DFT results

WC run on Na2Nb2Se3S (11-20) (P3m1), 8.7 Å thick finished: electron affinity = 4.03 eV
rVV10 run on HfZr2TiS8 (Pm) finished: atomic volume = 22.1 Å³/atom
r2SCAN run on KZnP (P6_3/mmc), arsenic at the phosphorus position (AsP), 1/8 substitution finished: substitutional energy = -0.01 eV
HSE06 run on WMo2Se2Te4 (P3m1), sulfur at the tellurium position (STe) (site 2 of 4), 1/28 substitution (remark: doubtful: it includes the strain energy of another functional's geometry) finished: substitutional energy = -0.98 eV